La3Ag9Ga2 (Immm) was studied in DFT-r2SCAN, where its reflectance (λ = 450 nm) equals 58 %, its reflectance (λ = 550 nm) equals 64 %, its reflectance (λ = 633 nm) equals 67 % and its reflectance (λ = 650 nm) equals 67 %.

Within DFT-r2SCAN, ScZr3Ir2 (Pmc21) is found to have a reflectance (λ = 450 nm) of 44 %, a reflectance (λ = 550 nm) of 46 %, a reflectance (λ = 633 nm) of 49 % and a reflectance (λ = 650 nm) of 50 %.

Ge1 Hf1 Nb1 (I4/mmm) was studied in DFT-r2SCAN, where its reflectance (λ = 450 nm) equals 50 %, its reflectance (λ = 550 nm) equals 57 %, its reflectance (λ = 633 nm) equals 54 % and its reflectance (λ = 650 nm) equals 54 %.

Within DFT-r2SCAN, La2Pd4GaAl3 (P-4m2) is found to have a reflectance (λ = 450 nm) of 49 %, a reflectance (λ = 550 nm) of 60 %, a reflectance (λ = 633 nm) of 66 % and a reflectance (λ = 650 nm) of 67 %.

Within DFT-r2SCAN, Mg1 N1 Sc2 Zr1 (P4/mmm) is found to have a reflectance (λ = 450 nm) of 45 %, a reflectance (λ = 550 nm) of 46 %, a reflectance (λ = 633 nm) of 47 % and a reflectance (λ = 650 nm) of 48 %.

Ag2 Cu1 Se4 Si1 (I4̄) was studied in DFT-r2SCAN, where its reflectance (λ = 450 nm) equals 24 %, its reflectance (λ = 550 nm) equals 17 %, its reflectance (λ = 633 nm) equals 13 % and its reflectance (λ = 650 nm) equals 12 %.

Rh4 Sr3 Zn4 (I4̄3m) was studied in DFT-r2SCAN, where its reflectance (λ = 450 nm) equals 54 %, its reflectance (λ = 550 nm) equals 57 %, its reflectance (λ = 633 nm) equals 63 % and its reflectance (λ = 650 nm) equals 63 %.

Cu6 In1 O8 (Fm3̄m) was studied in DFT-r2SCAN, where its reflectance (λ = 450 nm) equals 26 %, its reflectance (λ = 550 nm) equals 21 %, its reflectance (λ = 633 nm) equals 16 % and its reflectance (λ = 650 nm) equals 19 %.

Within DFT-r2SCAN, Ca2Pt4InSi3 (P-4m2) is found to have a reflectance (λ = 450 nm) of 51 %, a reflectance (λ = 550 nm) of 58 %, a reflectance (λ = 633 nm) of 62 % and a reflectance (λ = 650 nm) of 63 %.

Within DFT-r2SCAN, Al5 Ni2 V1 (I4/mmm) is found to have a reflectance (λ = 450 nm) of 49 %, a reflectance (λ = 550 nm) of 52 %, a reflectance (λ = 633 nm) of 56 % and a reflectance (λ = 650 nm) of 55 %.

Sc1 Y5 Zn6 (Cmmm) was studied in DFT-r2SCAN, where its reflectance (λ = 450 nm) equals 48 %, its reflectance (λ = 550 nm) equals 48 %, its reflectance (λ = 633 nm) equals 49 % and its reflectance (λ = 650 nm) equals 49 %.

Ca2 N1 Sr1 Zn1 (P4/mmm) was studied in r²SCAN+rVV10, where its reflectance (λ = 450 nm) equals 36 %, its reflectance (λ = 550 nm) equals 25 %, its reflectance (λ = 633 nm) equals 23 % and its reflectance (λ = 650 nm) equals 24 %.

Al1 Cu6 Y2 (P3̄m1) was studied in DFT-r2SCAN, where its reflectance (λ = 450 nm) equals 53 %, its reflectance (λ = 550 nm) equals 68 %, its reflectance (λ = 633 nm) equals 74 % and its reflectance (λ = 650 nm) equals 75 %.

TaNiSe5 (Cmcm) was studied in r²SCAN+rVV10, where its reflectance (λ = 450 nm) equals 36 %, its reflectance (λ = 550 nm) equals 48 %, its reflectance (λ = 633 nm) equals 49 % and its reflectance (λ = 650 nm) equals 48 %.

Pt4CuAl3 (I4/mmm) was studied in DFT-r2SCAN, where its reflectance (λ = 450 nm) equals 49 %, its reflectance (λ = 550 nm) equals 50 %, its reflectance (λ = 633 nm) equals 57 % and its reflectance (λ = 650 nm) equals 57 %.

cubic Laves phase TaCr₂ was studied in DFT-r2SCAN, where its reflectance (λ = 450 nm) equals 66 %, its reflectance (λ = 550 nm) equals 65 %, its reflectance (λ = 633 nm) equals 64 % and its reflectance (λ = 650 nm) equals 64 %.